How well do first-principles methods describe L12 NbRu3?

Superconducting temperature: expt.: 16 K (cubic, synthesised at 10 GPa, 1350 C) | calculated: r²SCAN 7.6 K; r2SCAN, by McMillan's formula 7.8 K; r2SCAN, by Allen and Dynes formula 8.1 K; isotropic Eliashberg theory in PBEsol 6.6 K; anisotropic Eliashberg theory in PBEsol 7.1 K